* W-terminated WC-type WC(0001) / bcc W(110) junction, listed from the bottom up, matched at 14:15 surface cells, strained by up to 1.4%, close-packed rows parallel: PBEsol + Landauer transport (remark: the same calculation in r2SCAN missed its lab check on sharp joins of pure metals; an idealized interface) specific resistance 5.24 fΩ m², mean electron reflection probability (incident from the lower WC) 46.1 %, mean electron reflection probability (incident from the upper W) 86.0 %, Landauer conductance per area 0.1259 ×10¹⁵ S/m²
* initially clean NiSi(010) (Pnma setting, b the shortest axis) after adsorption of 14.2 H/nm², reaction 1/2 H2(g) → H(surface), 1.13 nm² cell: RPBE//r2SCAN+rVV10 (remark: not checked against measurements; a rebuilt layer, which a real surface needn't reach; the starting surface has a lower form) mean reaction energy (from zero up to this coverage) -0.12 eV, mean reaction energy (from 10.6 per nm² up to this coverage) 0.08 eV
* non-crystalline In-Zn oxide of metal composition In:Zn = 5:1, O atom (bonded to 3 In and 1 Zn; 3.76 Å from the defect) at an O vacancy (charge +2; the missing O was bonded to 2 In and 1 Zn; nearest metals In at 1.9 Å, Zn at 2.0 Å, In at 2.2 Å, In at 3.0 Å and In at 3.2 Å): LAK on r2SCAN geometries (remark: such values missed their lab check; a learned potential made the glass; the structure isn't a minimum in HSE06) quadrupole coupling C_Q of ¹⁷O 1.67 MHz
* MoSe₂ (3 ML, layer sequence AbA BcB AbA), sites lettered from the bottom, anions in capitals, doped by two symmetric gates, carriers at 300 K, atoms held fixed: r2SCAN+rVV10 (remark: not checked against measurements) share of the carriers on layer 1 from the bottom with 3×10¹³ holes per cm² 0.23, share of the carriers on layer 2 from the bottom with 3×10¹³ holes per cm² 0.54, share of the carriers on layer 3 from the bottom with 3×10¹³ holes per cm² 0.23, share of the carriers on layer 1 from the bottom with 1×10¹³ holes per cm² 0.21, share of the carriers on layer 2 from the bottom with 1×10¹³ holes per cm² 0.59, share of the carriers on layer 3 from the bottom with 1×10¹³ holes per cm² 0.21
* gas-phase reaction Ge(NEtMe)4 → Ge(NHMe)(NEtMe)3 + C2H4: ωB97M-V//PBE0-D3(BJ) (remark: not checked against measurements) reaction enthalpy at 298 K 84.6 kJ/mol, Gibbs energy of reaction at 298 K and 1 bar 29 kJ/mol, Gibbs energy of reaction at 500 K and 1 bar -10 kJ/mol, Gibbs energy of reaction at 700 K and 1 bar -48 kJ/mol
* amorphous In-Ga-Zn-O (In:Ga:Zn = 1:1:2), O atom (bonded to 1 In and 3 Zn at 1.94 to 2.28 Å), defect-free, quenched sample 6: r2SCAN with semicore states (remark: such values missed their lab check; a learned potential made the glass) quadrupole coupling C_Q of ¹⁷O -2.80 MHz
* amorphous Al2O3 with 7.2 OH per nm², reaction O-H* + Hf(MeCp)2Me2 → O-Hf(MeCp)Me2* + MeCpH (Hf(MeCp)2Me2 = dimethylbis(methylcyclopentadienyl)hafnium), 2.22 nm² cell, gas at 10 Pa: transition-state theory on optB88-vdW//r2SCAN+rVV10 (remark: r2SCAN+rVV10 missed its lab check on sticking probabilities; includes a surface proton's move; one patch of a glass that a learned potential made; the slab has a lower form; with estimated vibrations) log10 of the rate constant of the reaction from the adsorbed state in s⁻¹ (250 °C) 4.2
* In₂O₃ in the amorphous phase, O atom (bonded to 4 In; 2.96 Å from the defect) at interstitial H (charge -1; as a hydroxyl; nearest metals In at 2.7 Å, In at 2.7 Å, In at 2.8 Å, In at 3.0 Å and In at 3.1 Å): HSE06 on r2SCAN geometries (remark: such values missed their lab check; a learned potential made the glass; it may ionize in a larger cell; metals trap two of the electrons, and in HSE06 such forms are almost never as stable as charge +1) quadrupole coupling C_Q of ¹⁷O 1.73 MHz
* F⁻-promoted Ge–Si bond hydrolysis of the SiGe cluster model Ge(SiH₃)(OH)₂-SiH₃ in water, 3 further explicit waters, etchant at 1 mol/L, associative path: r2SCAN-D4/SMD//B3LYP-D4 (remark: this method missed its lab check; in ωB97M-V/SMD it lies below a neighboring minimum, so is no barrier from that side) Gibbs energy of the third transition state relative to the separated reactants (2 H transfers, 25 °C) 106.4 kJ/mol
* β2 phase of the otherwise clean GaAs(001)-(2×4) surface, reaction H* + H* → H2(g) (recombinative desorption) at a threefold atom at the trench's edge and the dimer atom that it bears (Ga-H and As-H), 2.55 nm² cell: RPBE//r2SCAN+rVV10 (remark: not checked against measurements) reaction energy (to the separated products) -0.09 eV, reaction energy (to the adsorbed products, before desorption) -0.05 eV, desorption energy of the gaseous product -0.05 eV
* thermal ALD of Al3Ti on Al-terminated Al3Ti(110) from TiCpCl3, then Al(CH3CH(CH2)CH3)3, doses: 10 Pa for 2 s then 100 Pa for 10 s, with 5 s purges: a mean-field microkinetic model on r2SCAN+rVV10//rev-vdW-DF2 (worse than guessing on published processes) (remark: this model missed its lab check; the model has no sink for the precursor's carbon, so any that stays limits growth; no growth of Al3Ti, with solid C favoured; that may be false, as this functional puts deposition too far uphill; the co-reactant alone keeps depositing its own metal; not yet steady) net Al growth per cycle (300 °C) 0.023 atoms/nm², net Ti growth per cycle (300 °C) 0.00 atoms/nm²
* α-cristobalite SiO₂(101) functionalized with 4.9 NH₂ groups per square nanometer, reaction N-H* + AlMe3 → N-AlMe2* + CH4 (first ligand exchange), 1.63 nm² cell: r2SCAN+rVV10 (remark: the surface is metastable, as it has a lower form; charges from the smooth valence density) Bader charge of the reacting H atom at the transition state 0.35 e, Bader charge of the reacting Al atom at the transition state 2.32 e, Bader charge of the reacting C atom at the transition state -0.49 e
* the aqueous cleavage of the Si-N bond of Si(OH)3-N(SiH3)2 (a cluster model of silicon nitride) by HF with HCl, 3 further explicit waters, etchant at 1 mol/L, its parts already together, associative path: ωB97M-V/C-PCM//B3LYP-D4 (remark: this method missed its lab check; ωB97M-V's Si-N barriers are far below those from measured etch rates) Gibbs energy barrier at 25 °C (largest rise from the reactants or any minimum reached first) 46.3 kJ/mol, log10 of the Eyring rate per bond in s⁻¹ (25 °C, 1 mol/L of preassociated etchant) 4.7
* aqueous conversion of [Ni(NH3)2(OH)(H2O)3]⁺ (octahedral, triplet) to [Ni(NH3)2(OH)(H2O)2]⁺ (square pyramidal, triplet), balanced by liquid water: PBE0-D3(BJ)/SMD//B3LYP-D4 with no outer waters (remark: not checked against measurements) standard Gibbs energy change at 25 °C 3.9 kJ/mol
* RuAl (ruthenium aluminide) (Pm3̄m), vacancy-assisted Co migration, on Ru's site, paired with a vacancy of Ru: RPBE on r2SCAN geometries (remark: the same calculation in r2SCAN missed its lab check; an upper bound) activation energy of diffusion at a fixed vacancy concentration 2.06 eV
* rutile SnO2 (P42/mnm), C on Sn's site, neutral, C relaxed off the site, like an interstitial beside a vacancy, 1e20 defects/cm³: r2SCAN + T-matrix and Boltzmann transport (remark: this method missed its lab check) lattice thermal conductivity at 300 K (perpendicular to c) 21.4 W/(m K), lattice thermal conductivity at 300 K (along c) 29.0 W/(m K)